Simulation summary

compound; theory; remark; result
BAs (111)B/trigonal La2O3 (0001) interface; r2SCAN+rVV10; -; "work of separation W_sep 1.29 J/m²; shortest interatomic distance across the interface 1.34 angstrom; interfacial dipole shift 1.97 eV"
NaH (100)/MgGeN2 (010) interface, lattice match 2; r2SCAN+rVV10; -; "work of separation W_sep 0.845 J/m²; shortest interatomic distance across the interface 1.60 angstrom; interfacial dipole shift -1.83 eV"
Ibam Ba2ZnAs2(110) on Pmc21 AlInN2(100) [wurtzite (11-20)]; r2SCAN+rVV10; -; "work of separation W_sep 0.919 J/m²; shortest interatomic distance across the interface 2.58 angstrom; interfacial dipole shift -1.69 eV"
rhombohedral MoS2 (0001)/SiC (110) [F-43m] interface, lattice match 3; r2SCAN+rVV10; -; "work of separation W_sep 0.367 J/m²; shortest interatomic distance across the interface 3.17 angstrom; interfacial dipole shift 0.0111 eV"
I-42d CdGeAs2(100) on Fd-3m Si(110); r2SCAN+rVV10; -; "work of separation W_sep 1.68 J/m²; shortest interatomic distance across the interface 2.32 angstrom; interfacial dipole shift -0.795 eV"
GdTaO4 (001)/MgSiN2 (010) interface; r2SCAN+rVV10; -; "work of separation W_sep 2.88 J/m²; shortest interatomic distance across the interface 1.67 angstrom; interfacial dipole shift 1.12 eV"
KNdTe2 (10-14)/InGaSb2 (100) [zincblende (110)] interface; r2SCAN+rVV10; -; "work of separation W_sep 0.476 J/m²; shortest interatomic distance across the interface 2.98 angstrom; interfacial dipole shift -0.662 eV"
ZnSb (100)/ZnIn2Se4 (001) interface; r2SCAN+rVV10; -; "work of separation W_sep 0.685 J/m²; shortest interatomic distance across the interface 2.41 angstrom; interfacial dipole shift -0.158 eV"
tetragonal BaTiO3 (100)/CoAl2O4 (100) interface; r2SCAN+rVV10; -; "work of separation W_sep 2.31 J/m²; shortest interatomic distance across the interface 1.76 angstrom; interfacial dipole shift 0.0166 eV"
BaO2H2 (10-1)/CaI2 (0001) interface; r2SCAN+rVV10; -; "work of separation W_sep 0.274 J/m²; shortest interatomic distance across the interface 2.23 angstrom; interfacial dipole shift -1.37 eV"
CsCl (110)/CuInSe2 (110) interface; r2SCAN+rVV10; -; "work of separation W_sep 0.340 J/m²; shortest interatomic distance across the interface 2.69 angstrom; interfacial dipole shift -2.37 eV"
Pbcn MgTe2O5(001) on Pn-3m Cu2O(110); r2SCAN+rVV10; -; "work of separation W_sep 0.734 J/m²; shortest interatomic distance across the interface 1.85 angstrom; interfacial dipole shift -1.19 eV"
TiSi2 (010) [Cmcm]/Ti (0001) interface; r2SCAN+rVV10; -; "work of separation W_sep 5.07 J/m²; shortest interatomic distance across the interface 2.61 angstrom; V_CPD 0.598 eV"
Bi(0001) on Al-ended Ti2AlN(0001) (211 MAX structure); r2SCAN+rVV10; -; "work of separation W_sep 0.800 J/m²; work of adhesion (capped at twice the metal surface energy) 0.622 J/m²; Young contact angle θY 0 °; film–substrate separation 2.61 angstrom"
P6/mmm YGa2(0001) on P63/mmc AlTi4N3(0001), fit 2; r2SCAN+rVV10; -; "work of separation W_sep 3.99 J/m²; shortest interatomic distance across the interface 2.57 angstrom; V_CPD -0.152 eV"
Pt2Ge3 (100)/bcc W (110) interface, lattice match 2; r2SCAN+rVV10; -; "work of separation W_sep 3.53 J/m²; shortest interatomic distance across the interface 2.55 angstrom; V_CPD -0.155 eV"
RbHoSe2 (10-11)/ZnO (10-10) interface; r2SCAN+rVV10; -; "work of separation W_sep 0.619 J/m²; shortest interatomic distance across the interface 2.31 angstrom; interfacial dipole shift -1.58 eV"
cubic ZrO2 (111)/In4Sn3O12 (01-1) interface; r2SCAN+rVV10; -; "work of separation W_sep 2.32 J/m²; shortest interatomic distance across the interface 2.05 angstrom; interfacial dipole shift 0.0201 eV"
Pbcn AlTaO4(010) on Pnna BiTaO4(110); r2SCAN+rVV10; -; "work of separation W_sep 1.80 J/m²; shortest interatomic distance across the interface 1.78 angstrom; interfacial dipole shift 0.235 eV"
Ni2Si (101)/Sb2TeSe2 (0001) interface; r2SCAN+rVV10; this method failed a lab check: work of separation; work of separation W_sep 1.01 J/m²
hexagonal C (0001)/Pd3B (010) interface, lattice match 3; r2SCAN+rVV10; -; "work of separation W_sep 0.914 J/m²; shortest interatomic distance across the interface 2.30 angstrom; V_CPD 0.217 eV"
InS (100)/Ta3N5 (001) interface; r2SCAN+rVV10; -; "work of separation W_sep 0.404 J/m²; shortest interatomic distance across the interface 2.61 angstrom; interfacial dipole shift 0.380 eV"
interface between Ir (111) and La2O3 (0001); r2SCAN+rVV10; this method failed a lab check: a work of adhesion's change between two substrates; "work of separation W_sep 1.24 J/m²; work of adhesion (capped at twice the metal surface energy) 1.24 J/m²; Young contact angle θY 125 °"
AuSn4 (010)/Cu15Si4 (100) interface; r2SCAN+rVV10; -; "work of separation W_sep 1.75 J/m²; shortest interatomic distance across the interface 2.58 angstrom; V_CPD -0.243 eV"